Task: estimate the rev-vdW-DF2 result for adsorbed InCl3 on bare W(110) (coverage 0.88 per nm², reacted: split into In (on W) and 3 × Cl (on W), 3 In-Cl bonds opened).
Answer: closest bonding distance of adsorbate In to surface W 2.85 angstrom